With PBEsol, we obtain for InFeF6 in P-1 (-1% uniaxial strain along [11-20]) a highest Γ-point phonon frequency of the simulation cell of 591.5 cm⁻¹, a maximum local spin moment of 4.039 μ_B, a strain energy of 0.116 meV atom⁻¹ and a uniaxial stress (tension positive) of -0.271 GPa.

Calculations on RbLi₂Bi in Pmmn with WC yield a highest Γ-point phonon frequency of the simulation cell of 384.4 cm⁻¹.

With r2SCAN, we obtain for Mo2WB6 in R-3m (remark: doubtful: the cells may differ in a second way, such as a distortion that only some of them made, so their differences needn't come from the stated change) a highest Γ-point phonon frequency of the simulation cell of 899.1 cm⁻¹.

Calculations on BaSrMgB₂S₆ in Cm with r2SCAN yield a highest Γ-point phonon frequency of the simulation cell of 860.4 cm⁻¹.

Calculations on ZrTiCl₅F in I4mm with r2SCAN (remark: not the ground state; doubtful: the result may have an error that comes from the set-up or the analysis) yield a highest Γ-point phonon frequency of the simulation cell of 406.8 cm⁻¹.

With GAM, we obtain for Cu₂HgSiSeS₃ in Cm a highest Γ-point phonon frequency of the simulation cell of 475.7 cm⁻¹ and a ΔH_mix relative to Cu₂HgSiS₄ (I-42m) and Cu₂HgSiSe₄ (I-42m) of 4.088 meV atom⁻¹.

Calculations on CaCu₂SeS in C2/m with HSE06 yield a highest Γ-point phonon frequency of the simulation cell of 273.3 cm⁻¹ and a ΔH_mix relative to CaCu₂S₂ (P-3m1) and CaCu₂Se₂ (P-3m1) of 5.113 meV atom⁻¹.

With PBEsol, we obtain for Al₄GaNPAs₃ in Cm a highest Γ-point phonon frequency of the simulation cell of 684.5 cm⁻¹ and a ΔH_mix relative to Ga₅NPAs₃ (Cm) and Al₅NPAs₃ (Cm) of 26.28 meV atom⁻¹.

With MACE-MPA-0 (machine-learned potential), we obtain for marcasite-type RuSb₂ a highest Γ-point phonon frequency of the simulation cell of 229.3 cm⁻¹.

With r2SCAN, we obtain for Ga₂Te₃ in Cm a highest Γ-point phonon frequency of the simulation cell of 228.0 cm⁻¹.

With r2SCAN, we obtain for Al₂Ga₂P₂AsSb in Pmm2 a highest Γ-point phonon frequency of the simulation cell of 412.5 cm⁻¹ and a ΔH_mix relative to Ga₄P₂AsSb (Pmm2) and Al₄P₂AsSb (Pmm2) of 3.815 meV atom⁻¹.

Calculations on BaMgGe in F-43m with r2SCAN yield a highest Γ-point phonon frequency of the simulation cell of 198.3 cm⁻¹ and a ΔH_mix relative to Mg₂Ge (Fm-3m) and Ba₂Ge (Fm-3m) of 59.97 meV atom⁻¹.

Calculations on Sr3AsP in P3m1 with HSE06 (remark: doubtful: it relaxed to a cell whose proportions differ from the given one's by over 8%) yield a highest Γ-point phonon frequency of the simulation cell of 237.7 cm⁻¹.

With rVV10, we obtain for TePI in P3m1 a highest Γ-point phonon frequency of the simulation cell of 282.8 cm⁻¹.

With HSE12, we obtain for Hf2Au2InGa in P-4m2 a highest Γ-point phonon frequency of the simulation cell of 194.0 cm⁻¹ and a ΔH_mix relative to HfAuIn (F-43m) and HfAuGa (F-43m) of 12.15 meV atom⁻¹.

Calculations on MoCu₂Al in Cmmm with MACE-MPA-0 (machine-learned potential) yield a highest Γ-point phonon frequency of the simulation cell of 316.4 cm⁻¹.